First-principles data

| compound | system | theory | surface energy per unit area [J/m²] |
|---|---|---|---|
| D019 trititanium aluminide (10-10) | 9.9 Å thick | r²SCAN | 2.22 |